DD-PBE0 on HSE06 geometries predicts that Zr at the Al position next to Mg at the Al position in α-Al2O3 [R-3c, #167] (charge +1, spin 1/2, about C1 symmetry, nucleus: Al with 6 O at 1.85 to 1.96 Å, 1.94 Å from the atom with the most spin) has a ²⁷Al quadrupolar coupling constant of 4.35 MHz and a net spin within the atom's Voronoi cell of -0.005 electrons.
DD-PBE0 on HSE06 geometries predicts that a N interstitial next to a N interstitial in w-AlN (charge -1, spin 1/2, about C1 symmetry, nucleus: Al with 5 N at 1.93 to 2.04 Å, 2.04 Å from the atom with the most spin) has a ²⁷Al quadrupolar coupling constant of -1.99 MHz and a net spin within the atom's Voronoi cell of 0.015 electrons.